Calculated properties

Task: estimate the r2SCAN result for Pt8Ag3PdGe4 in Cm, #8.
Answer: ΔEf -0.21 eV per atom

Q: What does HSE06 give for the neutral Ge vacancy (site 3 of 3) in Ge5Si2C in Cmm2, #35 (32-atom cell, μi = μi(pure element)) (remark: doubtful: it includes the strain energy of another functional's geometry)?
A: The formation energy E_f is 2.16 eV.